Simulation summary

AlVO4 (R32) by r²SCAN+rVV10 (remark: or more) -> electron mass in the heaviest direction 50 mₑ